Simulation summary

compound & space group & case & functional & remark & result \\
\hline
LuCu5 & F-43m, no. 216 & - & r²SCAN & - & electron-phonon resistivity at 300 K 23 μΩ cm \\
RhVO4 (rhodium vanadate) & I4_1md, no. 109 & gap: own, wavelength: 589, thickness: 500 & r²SCAN with independent particles and r²SCAN's gap, where absorption reaches 1 per μm & by direct transitions alone, 0.50 eV above the indirect gap & photon energy at which the absorption coefficient reaches 1 μm⁻¹ 0.87 eV \\